First-principles data

* KNaZn2Sb2 (space group P-3m1): r2SCAN+D3(BJ) (remark: doubtful: it includes the strain energy of another functional's geometry) formation energy from the elements -0.5 eV per atom
* ScGa5N6 (space group Cm): RPA@r2SCAN formation energy from the elements -0.8 eV per atom